Task: estimate the PBEsol ΔSCF on HSE06 geometries result for an As atom (bonded to 1 As at 2.47 Å, 1 Ga at 2.51 Å and 2 In at 2.65 to 2.68 Å; bonded to the added As; 6.8 Å into the In0.5Ga0.5As from the interface) at As on Ga's site with added H (charge +1; 8.8 Å into the In0.5Ga0.5As from the interface) in a stack of overlayer of Al₂O₃ on (001)-oriented In₀.₅Ga₀.₅As terminated by arsenic atoms (remark: atoms' shifts narrowly missed their lab check; one small model of the interface; the alloy is an ordered stand-in).
Answer: As 3d binding energy shift referenced to the average in the interior of defect-free In₀.₅Ga₀.₅As 0.53 eV, As 3d initial-state shift with respect to the average binding energy in the interior of the In₀.₅Ga₀.₅As without the defect 0.59 eV and core-hole relaxation part of the As 3d chemical shift with respect to the mean line inside the defect-free In₀.₅Ga₀.₅As -0.06 eV

Task: estimate the PBEsol ΔSCF on r2SCAN geometries result for the complex formed by an arsenic-site vacancy and gallium on the arsenic site in gallium(III) arsenide (charge +1, atom: As with 4 Ga at 2.41 to 2.50 Å, 4.6 Å from the defect) (remark: such values missed their lab check; one k-point can split like atoms by about 0.3 eV).
Answer: As 3d core-level shift relative to the perfect crystal 0.29 eV

Task: estimate the r2SCAN ΔSCF result for Sn on In's site next to interstitial H in CuAu-I ordered InGaAs2 (P-4m2) (In and Ga in alternate (001) planes (the real alloy is mostly random), charge 0, atom: As with 2 Ga at 2.48 to 2.50 Å, 1 Sn at 2.61 Å and 1 In at 2.64 Å, 2.6 Å from the defect) (remark: such values missed their lab check; one k-point can split like atoms by about 0.3 eV).
Answer: As 3d core-level shift relative to the perfect crystal 0.12 eV, initial-state term of ΔE_B(As 3d) (defective minus perfect crystal) 0.17 eV and final-state term of the As 3d CLS (referenced to the defect-free bulk) -0.05 eV